r²SCAN run on near-interface carbon interstitial in SiO2/4H-SiC(1-100), 1.2 Å into amorphous SiO2 from interface 2, bonded to 1 C + 3 Si at charge +2 and to 4 Si at charge -2 (remark: one site in one model; one charge is only metastable; includes a wider rearrangement of the stack; the defect moves or rebonds away from this site; the same calculation in HSE06 missed its lab check) finished: transition level above valence band of 4H-SiC (-1/-2) = 2.77 eV